DFT results

According to PET-OMat-S (machine-learned potential), PtAg (R-3m) has a volume of 16.4 Å³/atom.
At the LDA level, a (010)-oriented Zr5In surface (#65) (20.4 Å film) shows a work function of 4.27 eV.
According to PBEsol, Pb substituting for Ag (site 2 of 3) in Ag5Cu3 (P4/mmm) (1 in 20) has a substitution energy of 0.42 eV.
At the PBEsol level, a (110)-oriented rock-salt RaO surface (4.0 Å film) shows an electron affinity of 1.35 eV.
According to r²SCAN0, neutral antisite Cd on the Sn sublattice (site 3 of 3) in Cd2Sn3ZnO6 (#8) (24-atom cell) (remark: doubtful) has a calculated widest gap near the Fermi level of 1.255 eV.
According to PBEsol, SrMgLaIn (#216) has a bulk modulus of 36 GPa.
At the HISS+SOC level, a neutral Se vacancy (site 3 of 3) in a sheet of In2Ga2Se3Te (32-atom cell) (remark: doubtful) shows an ionization energy of 6.03 eV.
At the r2SCAN level, a neutral In vacancy (site 2 of 4) in In2PSb (#1) (32-atom cell) shows a mean outward shift of the defect site's first shell of neighbours of -0.396 Å and a largest shift of a host atom of 0.561 Å.